{"compound": "α-cristobalite SiO2(101) with 4.9 single silanols per nm²", "system": "band of the bend of OH bonded to Si (mixed with the Si-O stretch of OH bonded to Si; one mode per cell) at the reacting site before the step O-HfCl3* + H2S → O-HfCl2(SH)* + HCl (earlier: HfCl4 binds at O-H and loses Cl as HCl), 1.6 nm² cell", "method": "PBEsol", "remark": "not checked against measurements; rough, from few k-points", "in-plane IR intensity per cell (x + y) [km/mol]": 210}